Calculated properties

crystal, space group, theory, result
BaSr4Fe5O15, Cmmm, r2SCAN+U, ΔEf -2.22 eV per atom
TaRhGa, P-62m, r2SCAN meta-GGA, Ga 4p electron count per atom (filled states) 2.4; centre of gravity of the occupied Ga 4p states with respect to the Fermi energy -3.80 eV
Tl4VF7, C2/m, r2SCAN+U, F 2p electron count per atom (filled states) 5.6; occupied F 2p band centre relative to the VBM -4.49 eV
CaNiZn, C2/m, r2SCAN meta-GGA, elastic stiffness constant C44 25.4 GPa; elastic stiffness constant C55 24.1 GPa; elastic stiffness constant C66 35.9 GPa; elastic stiffness constant C15 -5.5 GPa; elastic stiffness constant C25 3.5 GPa; elastic stiffness constant C35 3.7 GPa